Computed values

compound  space group  theory  remark  Ti spin moment [Bohr magnetons]
tistarite (Ti2O3)  -  revPBE+D3  -  0.00
gamma-TiAl  P4/mmm  LAK  -  0.61
Ti5Ge3  P63/mcm  optB86b-vdW  -  0.00
TiOCl  Pmmn  B3LYP  it relaxed far from the starting structure  0.69